Computed values

PBEsol gives KFeTe2 (C2/c) a maximum site-projected spin moment of 2.684 μ_B.

r²SCAN predicts that Zn2VO4 (Imma) has a maximum site-projected spin moment of 0.980 μ_B.